Simulation summary

According to HISS, Ga_Si near the SiO₂/Al₀.₂₅Ga₀.₇₅N polar-face interfaces (3.7 Å inside a-SiO₂, from interface 1, the metal face (0001) of Al₀.₂₅Ga₀.₇₅N against SiO₂, at a 4-fold O-coordinated site) (remark: one site in one model; shallow levels aren't counted) has a defect charge q stable over the whole Al₀.₂₅Ga₀.₇₅N bandgap of -1 e.

According to DFT (r2SCAN), an aluminum dangling bond with three N neighbours plus an added O atom, near the interface of Si₃N₄ grown on the polar faces of Al₀.₂₅Ga₀.₇₅N (site in Al₀.₂₅Ga₀.₇₅N, distance to interface 1 = 0.7 Å, Al₀.₂₅Ga₀.₇₅N(0001) metal face next to Si₃N₄) (remark: one site in one model; shallow levels aren't counted; a lower structure may be missing; the passivant also bonds to other atoms; the defect moves or rebonds away from this site) has a defect charge q stable over the whole Al₀.₂₅Ga₀.₇₅N bandgap of -1 e.